rev-vdW-DF2//r2SCAN+rVV10 run on amorphous Al2O3 bearing 7.2 fluorine atoms per square nanometer, bis(ethylcyclopentadienyl)ruthenium adsorbed on a full inhibitor layer of aniline (bound by aniline → aniline*; 0.9 per nm²), simulation cell cross-section 1.11 nm² (remark: not checked against measurements; one patch of a glass that a learned potential made; the slab has a lower form) finished: molecular adsorption energy (negative if bound) = -0.78 eV
HSE06-D3(BJ)//r2SCAN+rVV10 run on hydroxylated (-111) surface of monoclinic HfO2 with terminal and bridging OH coverages of 2.3 and 2.3 nm⁻², respectively, MoCl5 adsorbed on a full inhibitor layer of (dimethylamino)trimethylsilane (bound by SiMe3(NMe2) + H* → SiC3H9* + C2H7N; 3.1 per nm²), less one molecule per cell,, simulation cell cross-section 1.31 nm² (remark: not checked against measurements; the reference layer relaxed to a lower form) finished: molecular adsorption energy (negative if bound) = -1.66 eV
transition-state theory on optB88-vdW//r2SCAN+rVV10 run on Si(110) slab with one H adsorbed on each Si atom of the top layer, reaction Si-H* + Hf(MeCp)2Me(OMe) → Si-Hf(MeCp)2Me* + MeOH (Hf(MeCp)2Me(OMe) = methoxo(methyl)bis(methylcyclopentadienyl)hafnium), 1.25 nm² supercell, gas pressure 10 Pa (remark: r2SCAN+rVV10 missed its lab check on sticking probabilities; a lower path may exist; the saddle may be that of another motion; with estimated vibrations) finished: log10 of the rate constant of the reaction from the adsorbed state in s⁻¹ (250 °C) = -10.4
r2SCAN+rVV10 run on bare Pt(111), reaction Ru(EtCp)(NC4H4) → Ru(EtCp)* + NC4H4* (Ru(EtCp)(NC4H4) = (ethylcyclopentadienyl)(pyrrolyl)ruthenium), 1.07 nm² cell (remark: not checked against measurements; its electronic state is in doubt) finished: reaction energy (from the separated reactants to the adsorbed products, with the surface annealed) = -2.99 eV
r2SCAN+rVV10 run on clean (100)-oriented TiN surface, bis(acetylacetonato)dioxomolybdenum adsorbed on a full inhibitor layer of aniline (bound by aniline → C6H6N* + ½ H2; 4.5 per nm²), simulation cell cross-section 1.78 nm² (remark: its electronic state is in doubt) finished: shortest distance from the molecule's C to an inhibitor's H = 2.47 Å, height of the precursor's Mo above the undisturbed layer's top heavy atom = 3.5 Å, net Bader charge of the adsorbed molecule = -0.02 e
rev-vdW-DF2//r2SCAN+rVV10 run on hydroxylated hexagonal La2O3(0001) (10.0 OH/nm²), bis(ethylcyclopentadienyl)ruthenium adsorbed on a full inhibitor layer of aniline (bound by aniline + OH* → C6H6N* + H2O; 3.3 per nm²), less one molecule per cell,, simulation cell cross-section 1.20 nm² (remark: not checked against measurements; the slab has a lower form; the surface has many forms, and lower ones may exist) finished: molecular adsorption energy (negative if bound) = -0.80 eV
rev-vdW-DF2//r2SCAN+rVV10 run on bare Co(0001), reaction HfCp2Cl2 → Hf(C5H5)2Cl* + Cl* (HfCp2Cl2 = dichlorobis(cyclopentadienyl)hafnium), 0.84 nm² cell (remark: r2SCAN+rVV10 missed its lab check on barriers; a higher saddle may lie on the way; crowded by its periodic images; the adsorbed molecule has a nearly broken bond) finished: activation barrier (from the adsorbed state) = 0.12 eV
transition-state theory on optB88-vdW//r2SCAN+rVV10 run on clean Cu(111) surface, reaction Ru(EtCp)2 → Ru(EtCp)* + EtCp* (Ru(EtCp)2 = bis(ethylcyclopentadienyl)ruthenium) at a full inhibitor layer of butanoic acid (bound by nPrCOOH → C4H7O2* + ½ H2; 6.1 per nm²), less one molecule per cell,, 1.48 nm² supercell, gas pressure 10 Pa (remark: not checked against measurements; a surface atom is drawn up, over an unknown barrier; from a constrained structure, not a true saddle; the final products' energy is unknown; the inhibitors move aside, over an unknown barrier; with estimated vibrations) finished: log10 of the net rate per site in s⁻¹, ignoring competing reactions (150 °C) = -41.8, log10 of the net rate per site in s⁻¹, ignoring competing reactions (250 °C) = -33.9, log10 of the net rate per site in s⁻¹, ignoring competing reactions (350 °C) = -28.5
transition-state theory on rev-vdW-DF2//r2SCAN+rVV10 run on clean W(110) surface, reaction Mo(PhEt)2 → C16H19Mo* + H* (by C-H scission; Mo(PhEt)2 = bis(ethylbenzene)molybdenum) at a full inhibitor layer of aniline (bound by aniline → C6H6N* + ½ H2; 2.7 per nm²), less one molecule per cell,, 1.48 nm² supercell, gas pressure 10 Pa (remark: not checked against measurements; with estimated vibrations) finished: log10 of the reverse rate constant in s⁻¹ (250 °C) = 4.4
ωB97M-V//r2SCAN+rVV10 run on (101)-oriented α-cristobalite SiO2 capped with 4.9 OCH3 per nm² of surface, reaction OMe* + MoOCl4 → MoOCl4(OMe)* (bound by one of its O in the place of that OMe), simulation cell cross-section 1.63 nm² (remark: not checked against measurements) finished: reaction energy (from the separated reactants to the adsorbed products) = -0.16 eV
HSE06-D3(BJ)//r2SCAN+rVV10 run on β-Si3N4(0001) with 6.0 OH and 6.0 NH per nm², carrying the product of O-H* + Ru(EtCp)(dmpd) → O-Ru(EtCp)* + Hdmpd, reaction Ru(EtCp)* + H2 → RuH* + EtCpH, simulation cell cross-section 1.50 nm² (remark: not checked against measurements; the reference surface relaxed to a lower form; the slab has a lower form) finished: reaction energy (from the separated reactants to the adsorbed products) = 0.17 eV
optB88-vdW//r2SCAN+rVV10 run on clean Ru(0001) surface, reaction Ru(tmm)(CO)3 → Ru(tmm)(CO)2* + CO* (Ru(tmm)(CO)3 = tricarbonyl(trimethylenemethane)ruthenium) at a full inhibitor layer of 1-octanethiol (bound by OctSH → C8H17S* + ½ H2; 5.7 per nm²), less one molecule per cell,, simulation cell cross-section 1.57 nm² (remark: not checked against measurements; the inhibitors move aside, over an unknown barrier; the reference layer relaxed to a lower form; the top may be a constrained point on the way into the layer) finished: transition-state energy (relative to the separated reactants) = 0.71 eV, shift of the transition-state energy by the inhibitor (inhibited less uninhibited surface, each at its best site) = 3.86 eV